Formula  Space group  Method  net magnetization [Bohr magnetons per atom]
MgVI4  P2/m  vdW-DF-cx  0.50
CoZn2  P-3m1  r2SCAN+SOC  0.59